Calculated properties

orthorhombic S1 Sc4 Se1 Zn2 [Amm2, no. 38], (1,1) superlattice | r2SCAN | E_f: -1.18 eV per atom
cubic Ta3 Te1 [Pm-3n, no. 223] | SCAN (remark: doubtful: it includes the strain energy of another functional's geometry) | E_f: 0.00 eV per atom
orthorhombic Ge1 S2 Sc3 [Immm, no. 71] | HSE06 | E_f: -1.72 eV per atom
MnSeTe, sheet | HSE06 (remark: doubtful: it includes the strain energy of another functional's geometry) | E_f: -0.39 eV per atom